Computed values

With DFT-r2SCAN, we obtain for a neutral Si vacancy (next to 2 Si, 3 Ti and 4 Zr) in ZrTiSi2 in P21/m (32-atom cell) a density of states within about 0.4 eV of the Fermi level of 0.471 states/eV per atom. With DFT-PBEsol, we obtain for Ba2 Mn1 O6 Ti1 in P4/mmm, No. 123 (remark: not the ground state; doubtful) a density of states within about 0.4 eV of the Fermi level of 0.103 states/eV per atom and a spin polarisation near the Fermi level of 86.74 %. Calculations on Mo1 Nb1 S8 W2 in Pmm2, No. 25 with GFN1-xTB (tight binding) yield a density of states within about 0.4 eV of the Fermi level of 0.298 states/eV per atom. With SCAN, we obtain for S5 Sn4 Te3 in R3m, No. 160 a density of states within about 0.4 eV of the Fermi level of 0.193 states/eV per atom. With PBE+D3(BJ), we obtain for a neutral S vacancy (site 1 of 4) in TaMo3S8 in Pmm2 (24-atom cell) a density of states within about 0.4 eV of the Fermi level of 0.322 states/eV per atom. Calculations on N5 Ti4 Zr1 in Immm, No. 71 with DFT-PBE yield a density of states within about 0.4 eV of the Fermi level of 0.432 states/eV per atom. Calculations on Al substituting for Nb in TaNbSe2Te2 in P-6m2 (1 in 4) with DFT-PBE yield a density of states within about 0.4 eV of the Fermi level of 0.691 states/eV per atom. With optB88-vdW, we obtain for In1 Li1 O1 in P4/mmm, No. 123 (-1.5% biaxial strain in the (001) plane, indexed on the ordered cell) a density of states within about 0.4 eV of the Fermi level of 0.191 states/eV per atom. With DFT-PBE, we obtain for C4 Ta3 Zr1 in Pm-3m, No. 221 a density of states within about 0.4 eV of the Fermi level of 0.305 states/eV per atom, a highest zone-centre vibration of the computed cell of 646.9 cm⁻¹ and an energy of mixing from TaC and ZrC in the Fm-3m structure of -7.342 meV/atom. Calculations on Al1 Mo1 Si1 in P3212, No. 153 with DFT-r2SCAN yield a density of states within about 0.4 eV of the Fermi level of 0.422 states/eV per atom. Calculations on Pt2 S2 Se1 Te1 in P3m1, No. 156 with rev-vdW-DF2 yield a density of states within about 0.4 eV of the Fermi level of 0.260 states/eV per atom. Calculations on Co1 Fe1 Si4 in C2/m, No. 12 with DFT-r2SCAN yield a density of states within about 0.4 eV of the Fermi level of 0.551 states/eV per atom.